Calculated properties

## Pd6Ge2As(10-10) slab (space group P-62m), 11.9 Å thick film
rev-vdW-DF2 results
DOS near E_F (about ±0.2 eV): 0.312 states/eV per atom

## NiCuTe(110) slab (space group F-43m), 4.1 Å thick film
HSE06 results
DOS near E_F (about ±0.2 eV): 0.744 states/eV per atom

## W4Mo5(110) slab (space group I4/mmm), 20.0 Å thick film
r2SCAN results
remark: doubtful
DOS near E_F (about ±0.2 eV): 0.563 states/eV per atom

## Nb5Pt4Cu (space group P4/mmm)
SG4 results
remark: doubtful
DOS near E_F (about ±0.2 eV): 0.722 states/eV per atom

## HfMo2N3(10-10) slab (space group P6322), 8.7 Å thick film
HSE06 results
DOS near E_F (about ±0.2 eV): 0.379 states/eV per atom

## Y6In3O2(101) slab (space group I4/mmm), 4.6 Å thick film
MS1 results
DOS near E_F (about ±0.2 eV): 0.541 states/eV per atom

## U2SbN2(101) slab (space group I4/mmm), 10.9 Å thick film
LDA results
DOS near E_F (about ±0.2 eV): 1.894 states/eV per atom
spin polarisation in the vicinity of the Fermi level: 96.34 %
largest atomic spin magnetic moment: 1.211 μ_B

## Y3PtIn3Sn2(10-10) slab (space group P-62m), 6.5 Å thick film
r2SCAN results
DOS near E_F (about ±0.2 eV): 0.426 states/eV per atom

## B2 LaAg(110) slab, 15.9 Å thick film
r2SCAN+SOC results
DOS near E_F (about ±0.2 eV): 0.982 states/eV per atom

## Fe2CuAl3(110) slab (space group P4/mmm), 6.1 Å thick film
LDA results
DOS near E_F (about ±0.2 eV): 0.919 states/eV per atom
spin polarisation in the vicinity of the Fermi level: -43.16 %
largest atomic spin magnetic moment: 1.375 μ_B

## Y2InN(001) slab (space group Cmcm), 12.0 Å thick film
r2SCAN+SOC results
DOS near E_F (about ±0.2 eV): 0.574 states/eV per atom

## Hf3RhS6 (space group R-3)
PBEsol results
DOS near E_F (about ±0.2 eV): 0.465 states/eV per atom
G_VRH: 52.28 GPa
Young's modulus (Voigt–Reuss–Hill average): 129.2 GPa
c11: 153.6 GPa
c12: 42.35 GPa
c13: 48.75 GPa

## Nb2Sn3 (space group Cmce), (001) surface, 10.6 Å film
HSE03 results
DOS near E_F (about ±0.2 eV): 0.512 states/eV per atom

## LaZnAl(110) slab (space group C2/m), 11.8 Å thick film
r2SCAN results
DOS near E_F (about ±0.2 eV): 0.589 states/eV per atom

## Ba2NiZn (space group R3m), (11-20) surface, 6.5 Å film
PBEsol results
DOS near E_F (about ±0.2 eV): 0.939 states/eV per atom

## NbSnSe4 (space group C2/m)
LDA results
DOS near E_F (about ±0.2 eV): 0.445 states/eV per atom

## Hf2ZrNbN4(11-20) slab (space group R-3m), 6.3 Å thick film
r2SCAN+D3(BJ) results
DOS near E_F (about ±0.2 eV): 0.499 states/eV per atom

## Fe5CoNi4, film, in (110) orientation,, film thickness ca. 8 Å, Miller indices {310} referred to the underlying tetragonal lattice
v2-sregTM results
DOS near E_F (about ±0.2 eV): 0.832 states/eV per atom
spin polarisation in the vicinity of the Fermi level: -59.30 %
largest atomic spin magnetic moment: 2.999 μ_B

## FrVTe2(100) slab (space group C2/c), 11.3 Å thick film
PBEsol results
DOS near E_F (about ±0.2 eV): 0.777 states/eV per atom
spin polarisation in the vicinity of the Fermi level: 44.20 %
largest atomic spin magnetic moment: 2.101 μ_B

## ScHfP2 (space group I41/amd), (110) surface, 7.4 Å film
r2SCAN+SOC results
DOS near E_F (about ±0.2 eV): 0.476 states/eV per atom

## RuNi (space group P3m1), (11-20) surface, 6.6 Å film
HSE06 results
DOS near E_F (about ±0.2 eV): 0.794 states/eV per atom

## FeIr3Ga2(101) slab (space group P4/mmm), 5.7 Å thick film
optB88-vdW results
DOS near E_F (about ±0.2 eV): 0.569 states/eV per atom
spin polarisation in the vicinity of the Fermi level: -18.86 %
largest atomic spin magnetic moment: 3.004 μ_B

## NbV2C (space group Cmcm), (010) surface, 8.8 Å film
PBEsol results
DOS near E_F (about ±0.2 eV): 0.903 states/eV per atom

## CuIn(100) slab (space group I4/m), 14.1 Å thick film
r2SCAN results
DOS near E_F (about ±0.2 eV): 0.373 states/eV per atom